With DFT-PBEsol, we obtain for the (001) surface of W2MoSi6 (C222) (6.6 Å film) a WF of 4.39 eV.
With DFT-r2SCAN, we obtain for the (001) surface of B19 TiPt (Pmma) (19.3 Å film) a WF of 3.90 eV.
With DFT-PBEsol, we obtain for the (11-20) surface of PbSn2Se3 (P-3m1) (6.4 Å film) a WF of 4.15 eV.
With DFT-PBEsol, we obtain for L12 Au3Cu(111) surface (11.5 Å film) (remark: doubtful: the k-mesh, or the interpolation on it, may be too coarse) a WF of 5.23 eV.